DFT results

When the (0001) surface of Ag3Te in P63/mmc (7.1 Å film) is calculated with r2SCAN meta-GGA, the E_surf is 0.60 J m-2. We ran DFT (PBEsol) on a (11-20) slab of Ba1 Rh2 Zn1 in R-3m, no. 166 (slab thickness = 6.6 Å) and found that its E_surf is 1.20 J m-2. When a V_Cd^{×} center (site 1 of 3) in Cd6 Mg1 Se8 Zn1 in P-42m, no. 111 (32-atom supercell, referenced to the pure elements) is calculated with DFT (PBEsol), the formation energy E_f is 3.45 eV. We ran DFT (PBEsol) on a (010) slab of Pt5 Sn1 in Cmmm, no. 65 (slab thickness = 11.9 Å) and found that its theoretical electronic band gap is 0.00 eV.